First-principles data

Within TASK, RhYMg (10-10) (P-62m) (film 18.8 angstroms in thickness) is found to have a DOS within ~0.2 eV of EF of 0.447 states/eV per atom.

Within N12, Al5NiRh6 (010) (Cmmm) (film 12.6 angstroms in thickness) is found to have a DOS within ~0.2 eV of EF of 0.732 states/eV per atom, a degree of spin polarisation around EF of -27.34 % and a largest local spin magnetic moment μ_spin of 0.514 μ_B.

A thin (100)-oriented layer of InBaP (thickness: approx. 8 Å, indexing: ordered cell, substitution: Sr for outermost Ba) was studied in PBEsol (remark: doubtful), where its DOS within ~0.2 eV of EF equals 0.312 states/eV per atom.

The (100) surface of MgIrGe (P4/nmm) (6.1 Å film) was studied in HSE12, where its DOS within ~0.2 eV of EF equals 0.375 states/eV per atom.

NbTiSi4 (110) (C2/m) (film 10.2 angstroms in thickness) was studied in MS-PBEl, where its DOS within ~0.2 eV of EF equals 0.415 states/eV per atom.

Within vdW-DF2, Zn4Cu4Hf (100) (I4/mmm) (film 8.4 angstroms in thickness) (remark: doubtful) is found to have a DOS within ~0.2 eV of EF of 0.376 states/eV per atom.

Ni3N (11-20) (P6_322) (film 9.1 angstroms in thickness) was studied in PBEsol, where its DOS within ~0.2 eV of EF equals 0.734 states/eV per atom.

Mn4NbZr (10-10) (P-3m1) (film 8.3 angstroms in thickness) was studied in r2SCAN+rVV10, where its DOS within ~0.2 eV of EF equals 1.053 states/eV per atom, its degree of spin polarisation around EF equals -12.16 % and its largest local spin magnetic moment μ_spin equals 4.009 μ_B.

A thin (001)-oriented layer of Pt4YGe (thickness: approx. 14 Å, indexing: ordered cell, substitution: Sc for outermost Y) was studied in r2SCAN, where its DOS within ~0.2 eV of EF equals 0.404 states/eV per atom.

Within r2SCAN+D3(BJ), a sheet of WSeTe (C2/m) (1 layer) is found to have a DOS within ~0.2 eV of EF of 0.235 states/eV per atom.

Within HISS, RhCr8 (101) (I4/mmm) (film 8.1 angstroms in thickness) is found to have a DOS within ~0.2 eV of EF of 0.494 states/eV per atom.

NiVGe (110) (P2_1/m) (film 11.3 angstroms in thickness) was studied in r2SCAN+rVV10, where its DOS within ~0.2 eV of EF equals 0.787 states/eV per atom.

Within r2SCAN+rVV10, Zn2IrGe (0001) (P6_3/mmc) (film 16.4 angstroms in thickness) is found to have a DOS within ~0.2 eV of EF of 0.187 states/eV per atom.

Zn3La2Mg3 (R3m) was studied in r2SCAN, where its DOS within ~0.2 eV of EF equals 0.436 states/eV per atom.

Within BLYP, CaNi2SiAs (I4mm) is found to have a DOS within ~0.2 eV of EF of 0.621 states/eV per atom.

Zn2PdTi (110) (F-43m) (film 10.8 angstroms in thickness) was studied in optB88-vdW, where its DOS within ~0.2 eV of EF equals 0.654 states/eV per atom.

Within HSE06, Cu3Ag2Co (P-3m1) (remark: doubtful: the cells may be in different spin or electronic states, so their differences needn't come from the stated change) is found to have a DOS within ~0.2 eV of EF of 0.259 states/eV per atom, a degree of spin polarisation around EF of -13.62 % and a largest local spin magnetic moment μ_spin of 1.919 μ_B.

SrBa (10-10) (P-3m1) (film 7.4 angstroms in thickness) was studied in r2SCAN (remark: doubtful), where its DOS within ~0.2 eV of EF equals 2.036 states/eV per atom.

The (110) surface of W8Cr (I4/mmm) (13.2 Å film) was studied in HISS, where its DOS within ~0.2 eV of EF equals 0.451 states/eV per atom.

The (110) surface of V2MoSi (Ama2) (9.6 Å film) was studied in HSE06, where its DOS within ~0.2 eV of EF equals 0.556 states/eV per atom.

In2Ti3Se6 (010) (C2/m) (film 10.6 angstroms in thickness) was studied in HSE06, where its DOS within ~0.2 eV of EF equals 0.384 states/eV per atom.

Within HSE06, Mo2W3Ge2Si8 (001) (C2/m) (film 11.4 angstroms in thickness) is found to have a DOS within ~0.2 eV of EF of 0.296 states/eV per atom.

The (010) surface of TiIr2 (Cmmm) (17.7 Å film) was studied in SCAN+rVV10, where its DOS within ~0.2 eV of EF equals 0.689 states/eV per atom.

Al2Pt8Rh (100) (C2/m) (film 13.3 angstroms in thickness) was studied in HSE12s, where its DOS within ~0.2 eV of EF equals 0.604 states/eV per atom.